Computed values

| compound | symmetry | case | method | result |
|---|---|---|---|---|
| Sc$_6$InSnC$_2$ | Fm$\bar{3}$m | -1% [110] uniaxial strain | MACE-MPA-0 (machine-learned potential) | strain energy 1.192 meV/atom; stress along the uniaxial loading direction (positive for tension) -2.070 GPa |
| Ti$_3$Fe$_3$Sn$_2$ | P$\bar{6}$m2 | constrained to the Mn$_3$Fe$_3$Sn$_2$ lattice | revTPSS | near-Fermi-level density of states (DOS, window half-width ≈ 0.2 eV) 1.055 states/eV per atom; spin polarization around the Fermi energy -3.64 %; highest spin moment of any atom 1.593 Bohr magnetons |